When Ti_Al-Y_Al in wurtzite aluminium nitride (charge -1, spin 1, about Cs symmetry, nucleus: Al with 4 N at 1.84 to 1.90 Å, 3.15 Å from the atom with the most spin, mean of 2 alike) is calculated with DD-PBE0 on HSE06 geometries (remark: the isotropic part lacks core polarization), the isotropic ²⁷Al hyperfine coupling a is 5.99 MHz and the axial ²⁷Al hyperfine coupling b (A∥ = a + 2b) is 0.61 MHz.